Simulation summary

[r2SCAN with semicore states] amorphous InGaZnO4 quenched at 3 K/ps, Ga atom (bonded to 4 O at 1.84 to 1.88 Å), defect-free quenched configuration #3 (remark: such values missed their lab check; a learned potential made the glass): quadrupole coupling C_Q of ⁷¹Ga = 8.1 MHz
[RPBE] B in an interstitial site of the Σ3 (112)[1-10] symmetrical tilt boundary in CsCl-structured RuAl, Γ = 1/0.87 atoms/nm² (remark: not checked against measurements): segregation energy from an interstitial site in bulk RuAl (negative if bound) (most stable site) = -1.28 eV
[HSE06-D3(BJ)//r2SCAN+rVV10] OH-terminated amorphous HfO2 (6.7 OH nm⁻²), reaction HfCl4 → HfCl3* + Cl* at a full inhibitor layer of ethanol (bound by EtOH + OH* → C2H5O* + H2O; 5.9 per nm²), less one molecule per cell,, slab cell with a surface area of 1.19 nm² (remark: not checked against measurements; one patch of a glass that a learned potential made): reaction energy (from the separated reactants to the adsorbed products) = -1.21 eV
[DFT (r2SCAN)] polar orthorhombic (Pca21) Hf0.5Zr0.5O2 with Yb on 18.8% of the cation sites and compensating vacancies on 4.69% of the O sites, 0 GPa, Hf13Zr13Yb6O61 quasirandom supercell, single configuration, single domain, 1-axis on the long axis, 3-axis on the polarization vector as defined from cubic fluorite (remark: not checked against measurements; the polar phase is strongly distorted): elastic constant C11 = 346 GPa, elastic constant C22 = 384 GPa, elastic constant C33 = 386 GPa, elastic constant C23 = 132 GPa, elastic constant C13 = 112 GPa, elastic constant C12 = 133 GPa
[r2SCAN ΔSCF] non-crystalline In-Zn oxide of metal composition In:Zn = 1:5, Zn atom (neighbours O at 1.99, 2.00 and 2.04 Å; H at 1.66 Å; nearest metal Zn at 2.97 Å; 1.66 Å from the defect) at interstitial H (charge -1; as H on metal; nearest metals Zn at 1.7 Å, Zn at 1.7 Å, In at 2.7 Å, In at 3.0 Å and Zn at 3.0 Å) (remark: not checked against measurements; a learned potential made the glass; usually not the lowest form at this charge; without the cell's charged background, about 0.2 eV higher per unit of positive charge): core-level Zn 2p binding-energy shift (relative to its element's mean in the defect-free film) = 0.30 eV
[rev-vdW-DF2] WOBr on W(110) (remark: this method missed its lab check on binding energies): harmonic free energy of adsorption at 10 Pa (200 °C) = -5.24 eV, harmonic free energy of adsorption at 10 Pa (300 °C) = -4.94 eV, harmonic free energy of adsorption at 10 Pa (400 °C) = -4.64 eV
[PBE0-D3(BJ)] gas-phase reaction Si(nBu)(NMe2)3 → SiH(NMe2)3 + C4H8, C4H8: 1-butene (remark: not checked against measurements): reaction enthalpy at 298 K = 130.1 kJ/mol, reaction entropy at 298 K and 1 bar = 178 J/(mol K)
[r2SCAN + a Boltzmann size-effect model] CrB-type vanadium monoboride, (100) single crystal, transport along [001], fully diffuse surface scattering (p = 0) (remark: not checked against measurements; its bulk resistivity comes from a calculation that missed its lab check): square-wire resistivity at 295 K (5 nm wide) = 31.3 μΩ cm, square-wire resistivity at 295 K (10 nm wide) = 20.2 μΩ cm, square-wire resistivity at 295 K (20 nm wide) = 14.4 μΩ cm
[r2SCAN+rVV10 + harmonic transition-state theory on rescaled rev-vdW-DF2 geometries and vibrations] outward diffusion of H at the Ni-terminated δ-Ni2Si(100) surface, axes b < a < c, 1.9 H atoms/nm², from its most stable site 2.15 to 4.3 Å deep to that up to 2.15 Å deep, no tunneling (remark: not checked against measurements): log10 of the rate constant in s⁻¹ (200 °C) = 9.3, log10 of the rate constant in s⁻¹ (300 °C) = 9.9, log10 of the rate constant in s⁻¹ (400 °C) = 10.4
[HISS] interstitial H near the interface of amorphous Al2O3 on β-Ga2O3(-201), 0.0 Å into the β-Ga2O3 from interface 2, bonded to 1 O at charge +1, bonded to 1 Ga at charge -1 (remark: one site in one model; shallow levels aren't counted; its depth differs with its charge): stable charge with the Fermi level at the VBM of β-Ga2O3 = 1 e, stable charge with the Fermi level at the CBM of β-Ga2O3 = -1 e
[rev-vdW-DF2] reaction Ru(chd)(CO)3* → Ru(cyclo[CH2CHCHCHCHCH])(CO)3* + H* on Ru(0001) precovered with 7.5 H per nm², 1.59 nm² cell, chd: 1,3-cyclohexadiene (remark: this method missed its lab check on clean surfaces' barriers): activation barrier from the adsorbed reactant = 0.63 eV, energy of the transition state relative to the gas-phase reactant = -2.89 eV, energy of the transition state less that on the clean surface, both relative to the gas = 0.30 eV
[HISS + transition-state theory with a kT/h prefactor] Si dangling bond back-bonded to three O atoms near the interface of SiO2 on the polar (0001) and (000-1) faces of 4H-SiC, 4.6 Å into the amorphous SiO2 from interface 1, the Si face, (0001), of 4H-SiC against SiO2, total charge 0, reaction: Si-Cl + H2O → Si-OH + HCl (remark: one path at one site in one model; the bonds that change differ from those named; an end point may not be fully relaxed; not checked against measurements): log10 of the zero-point-corrected forward rate per second (at 125 °C) = -5.0, log10 of the zero-point-corrected forward rate per second (at 400 °C) = 2.5
[r2SCAN+rVV10] wurtzite Al0.67Sc0.33N(0001) capacitor with B-terminated ZrB2(0001) electrodes under short-circuit boundary conditions, 8-cation-layer monodomain film, minority cations ordered in zigzag chains, sharp interfaces, AlB2-structure ZrB2 electrodes strained to the film lattice (remark: not checked against measurements): out-of-plane zero-field polarization of the structure in the film's middle (counted from the layered hexagonal structure) = 113.5 μC/cm², electric displacement field in the film's middle = 116.6 μC/cm², out-of-plane strain in the film's middle (relative to the bulk at the same in-plane lattice) = 0.8 %, mean out-of-plane polar cation-anion offset in the bulk = 0.50 Å
[ωB97M-V//r2SCAN+rVV10] EtNH2 adsorbed on hydroxylated anatase TiO2(001), with 4.7 terminal OH per nm², undissociated, 0.78 molecules/nm² (remark: not checked against measurements; the real surface's reconstruction is left out; at best metastable, as a reacted form is lower in r2SCAN+rVV10): adsorption energy (negative if bound) = -1.13 eV
[r2SCAN+rVV10] polar orthorhombic (Pca21) ZrO2 with Mn on 3.12% of the cation sites and compensating vacancies on 1.56% of the O sites, σ = 0, single SQS configuration, Zr31MnO63 (remark: not checked against measurements): Hill bulk modulus = 206 GPa, Hill shear modulus = 102 GPa
[RPBE//rev-vdW-DF2] CH3C(O)2CHC(CH3)O adsorbed on Ir(111) (remark: the same calculation in rev-vdW-DF2 missed its lab check): formation energy (against CH4(g), H2O(g) and H2(g)) = 7.53 eV